Calculated properties

CoRu2S6 (P-3) / r²SCAN+rVV10 / cell volume per atom: 14.5 Å³ per atom
CrO4Ru (I41md) / HSE / cell volume per atom: 10.0 Å³ per atom